AsGa2In2Sb3 (Amm2)
functional: PBEsol
B_0: 49 GPa

AgInZn (P3m1), neutral In antisite on the Zn site, 27-site supercell
functional: GAM
density of electronic states g(E) within roughly 0.4 eV on either side of the Fermi level: 0.347 states/eV per atom

Ge4Si3 (I-4m2), neutral Si vacancy (site 3 of 3), in the silicon-rich limit, using a cell of 28 atoms
functional: rev-vdW-DF2
remark: doubtful: it includes the strain energy of another functional's geometry
formation enthalpy: 2.2 eV

AlC2Hf(110) (P4/mmm), t_film = 11.3 Å
functional: PBEsol
calculated energy band gap: 0.0 eV

As3B4Ga2Sb3 (P3m1), neutral As vacancy (next to 1 B), 36-site supercell
functional: r2SCAN
maximum local spin moment: 0.323 μB

ordered Hg0.4Zn0.6Se (Imm2)
functional: SevenNet-0 (machine-learned potential)
B_0: 49 GPa

Pb3Sn2HgTe6 (Pm), neutral H interstitial, 24-atom cell
functional: PBEsol
density of electronic states g(E) within roughly 0.4 eV on either side of the Fermi level: 0.227 states/eV per atom

InMg5(100) (Amm2), t_film = 8.1 Å
functional: HSE03
remark: doubtful: it includes the strain energy of another functional's geometry
surface energy σ: 0.7 J m-2